Simulation summary

compound  space group  system  theory  remark  net magnetization [μ_B/atom]  experiment
manganese disulfide  R-3m  nanosheet, 3-layer slab  rev-vdW-DF2  -  0.9  -
Fe2Al (110)  I41/amd  thickness t = 7.6 Å  HISS  -  1.9  -
FeCu8 (100)  I4/mmm  thickness t = 7.6 Å  DFT (PBEsol)  not the ground state  0.3  -
Cs2NiCl5  I4mm  (100) surface, 14.4 Å film  DFT (PBEsol)  -  0.1  -
dicobalt boride  I4/mcm  -  MS-PBEl  -  0.8  saturation moment per atom = 0.507 μB (printed per 3d atom)
Cr2ZnC (11-20)  R-3m  thickness t = 4.2 Å  DFT (r2SCAN)  -  1.6  -
CoIn2 (010)  Fddd  thickness t = 4.7 Å  hybrid DFT (HSE06)  -  0.6  -
CrRh4  I4/m  -  DFT (PBEsol)  -  0.3  -
CsMoO3 (001)  P21/m  thickness t = 14.2 Å  DFT (PBEsol)  -  0.2  -
Fe2PtPdNi2 (110)  P4/mmm  thickness t = 5.6 Å  hybrid DFT (HSE06)  -  1.5  -
calcium ferrate(IV)  Pnma  -  r2SCAN+rVV10  -  0.8  -
VSnS4  Imma  (110) surface, 9.8 Å film  hybrid DFT (HSE06)  doubtful  0.1  -
NpIrSn (10-10)  P-62m  thickness t = 19.0 Å  DFT (PBEsol)  -  1.1  -
MnFe2Co (110)  Pmm2  thickness t = 7.9 Å  DFT (PBEsol)  -  2.1  -
thallium manganese chloride (010)  Pnma  thickness t = 3.8 Å  DFT (r2SCAN)  -  1.0  -
FeCo4Ni8 (100)  C2/m  thickness t = 11.6 Å  HISS  doubtful: the cells may be in different spin or electronic states, so their differences needn't come from the stated change  1.4  -
Cs4RhO4 (100)  I4/m  thickness t = 17.2 Å  sX-LDA  not the ground state  0.3  -
NdTlSe2  R-3m  -  hybrid DFT (HSE06)  not the ground state  0.8  -
EuIn2Ir4Ge4  I-42m  -  hybrid DFT (HSE06)  -  0.6  -
Fe4Co3 (0001)  R-3m  thickness t = 11.3 Å  DFT (PBEsol)  -  2.3  -
Dy2AuAl6Si4  R-3m  -  DFT (PBEsol)  not the ground state  0.7  -
FeRh2In  Fm-3m  -  rMS-RPBEl  -  1.1  -
Rh2Ni3  Immm  (001) surface, 6.4 Å film  HSE12s  -  1.2  -
Ba2TmCu3O6 (101)  P4/mmm  thickness t = 7.3 Å  DFT (PBEsol)  -  0.2  -
CoGaGe (100)  P4/nmm  thickness t = 3.9 Å  DFT (PBEsol)  doubtful  0.0  -
Hf2Zr2VN5 (100)  C2/m  thickness t = 13.7 Å  DFT (r2SCAN)  -  0.2  -
Mn3Ge  P63/mmc  -  hybrid DFT (HSE06)  -  2.4  Mn3Ge (D0_22, I4/mmm): saturation moment per atom = 0.23 μB (298 K, composition Mn3.4Ge)
MnRu2As  Fm-3m  -  PBEsol+SOC  -  1.0  -
MnPd2In  Fm-3m  -  hybrid DFT (HSE06)  -  1.2  -
UCoP2  P4/nmm  -  PBEsol+SOC  -  0.3  -
RbCrSe2 (11-20)  R3m  thickness t = 7.6 Å  hybrid DFT (HSE06)  -  0.8  -
AgCoCl3  Cmc21  nanosheet, 2-layer slab  rVV10  not the ground state  0.6  -